crystal	space group	case	method	remark	result	experimental value
Ni2In3	P-3m1, No. 164	uniaxially strained by -2.4% along [0001]	PBEsol	-	density of states within about 0.2 eV of the Fermi energy 0.347 states/eV per atom; uniaxial tensile stress (negative in compression) -4.447 GPa	-
Zr6AlGaP	P-6, No. 174	-	WC	doubtful: it includes the strain energy of another functional's geometry	heat of formation -0.7 eV atom⁻¹	-
MoCo2Al	Fm-3m	spins parallel	WC	-	computed E_gap 0.0 eV	-
In2Al4As5Bi	P3m1, No. 156	ε_biax = -2.25% in the (0001) plane, all other strains zero	OFR2	-	energy difference ΔE with respect to the unstrained lattice 13.74 meV/atom; mean in-plane stress σ∥ (positive = tensile) -3.780 GPa	-
VReFe4	F-43m, No. 216	-	r2SCAN	doubtful	volume 12 Å^3/atom	-
CaBeZn2S4	I-42m, No. 121	-	PET-OMat-S (machine-learned potential)	-	C44 32.11 GPa; Poisson's ratio (Hill) 0.352; speed of sound (longitudinal, polycrystalline) 5.253 km/s; vt (polycrystal) 2.507 km/s; ΘD (elastic) 306.4 K	-
Hf2VRu	P4/mmm, No. 123	-	PBEsol	not the ground state	bulk elastic modulus 166 GPa	-
Pb7S3SeTe3	R3m	-1.5% biaxial strain in the (10-10) plane	SevenNet-0 (machine-learned potential)	-	volume 31 Å^3/atom	-
Hf2Pt2Co2ZnGa	P-4m2, No. 115	at p = 1.5 GPa	MACE-MPA-0 (machine-learned potential)	-	volume 15 Å^3/atom	-
Pb5STe4	R-3m, No. 166	-	PBEsol	-	me* 0.12 m_e	-
Pt5InGe	P4/mmm, No. 123	-0.75% equibiaxial strain in (001)	r2SCAN	-	computed E_gap 0.0 eV	-
stannic sulfide	R-3m, No. 166	at p = 3 GPa	HSE06+D3(BJ)	-	computed E_gap 2.0 eV	SnS2 (CdI2 type, P-3m1) at ambient pressure: band gap 2.22 eV (single crystal, 300 K, indirect, allowed transitions, optical absorption)
CaCrBr6	R-3, No. 148	-	BEEF-vdW	-	volume 31 Å^3/atom	-
SnSiFe6Ge4	P6/mmm, No. 191	-	MACE-MPA-0 (machine-learned potential)	-	heat of formation -0.1 eV atom⁻¹	-
Ca2Al2SiGeO8F2	C2, No. 5	-	r2SCAN	-	volume 11 Å^3/atom	-
GeF4	I-43m	at 2 GPa	M11	-	computed minimum direct band gap 13.95 eV	-